Calculated properties

Formula & Space group & System & Method & Remark & Highest phonon wavenumber at q = 0 (without LO–TO splitting) [cm^-1] \\
\hline
NbNi7 & Fm-3m & - & PET-OMat-S (machine-learned potential) & without LO-TO splitting & 276 \\
Pd6AuCu2Sn3 & Pmmm, no. 47 & (010)-plane biaxial strain: -0.75% & SevenNet-0 (machine-learned potential) & without LO-TO splitting & 164 \\
Hf2GaC & R3m, no. 160 & - & PET-OMAD-S (machine-learned potential) & without LO-TO splitting & 598 \\
Mg2Zn3O5 & Imm2 & - & rigid-ion Morse (force field) & without LO-TO splitting & 670 \\
Hf2TaRu & P4/mmm, no. 123 & - & MACE-MPA-0 (machine-learned potential) & without LO-TO splitting & 157 \\
NbAuAl & P63/mmc, no. 194 & - & PET-MAD-S 1.6 (machine-learned potential) & without LO-TO splitting & 319 \\
Pb6SSeTe4 & Cm & - & MACE-MPA-0 (machine-learned potential) & without LO-TO splitting & 160 \\
HgPbTe2 & P63mc, no. 186 & - & DFT-LDA & without LO-TO splitting & 144 \\
Mn2PtPdNi2 & P4/mmm, no. 123 & - & PET-OMat-S (machine-learned potential) & without LO-TO splitting & 241 \\
YRh2GaSi & P4/nmm, no. 129 & - & r2SCAN meta-GGA & without LO-TO splitting & 428 \\
V3In & P4/mmm & - & DFT (PBEsol) & without LO-TO splitting & 300 \\
Al5BNP3As2 & Pm & - & PET-OMAD-S (machine-learned potential) & without LO-TO splitting & 836 \\
TiCo & Pm-3m, no. 221 & - & MACE-MPA-0 (machine-learned potential) & not the ground state; without LO-TO splitting & 158 \\
ordered GeSe0.5Te0.5 & - & sheet & r2SCAN meta-GGA & doubtful: it relaxed to a cell whose proportions differ from the given one's by over 8%; without LO-TO splitting & 227 \\
MnAgCuAl & F-43m, no. 216 & - & DFT (PBEsol) & without LO-TO splitting & 255 \\
Ti2Co4GeAl & P4/mmm, no. 123 & - & MACE-MPA-0 (machine-learned potential) & without LO-TO splitting & 346 \\
SrCd2As2 & P-3m1, no. 164 & -0.8% [0001] uniaxial strain & SevenNet-0 (machine-learned potential) & without LO-TO splitting & 150 \\
β-USi2 & P6/mmm, no. 191 & - & r2SCAN meta-GGA & doubtful: the cell isn't fully relaxed; without LO-TO splitting & 461 \\
CoNi2Al8 & P-1 & - & DFT (PBEsol) & doubtful: it relaxed to a cell whose proportions differ from the given one's by over 8%; without LO-TO splitting & 408 \\
V3Zn2 & I4/mmm & - & N12 & without LO-TO splitting & 286 \\
YPt2B2C & I4/mmm, no. 139 & - & PET-OMat-S (machine-learned potential) & without LO-TO splitting & 1332 \\
La3Al15Ti5O37 & Cc & - & DFT (PBEsol) & without LO-TO splitting & 903 \\
NbPt2Al & Fm-3m & - & PET-OMAD-S (machine-learned potential) & without LO-TO splitting & 240 \\
LiLuPtGe & F-43m, no. 216 & - & DFT (PBEsol) & without LO-TO splitting & 351 \\